Calculated properties

| compound | system | theory | electronic DOS in a window of about ±0.2 eV centered on the Fermi energy [states/eV per atom] |
|---|---|---|---|
| MnP-type nickel monosilicide | (001) surface, 11.2 Å thick | AM05 | 0.387 |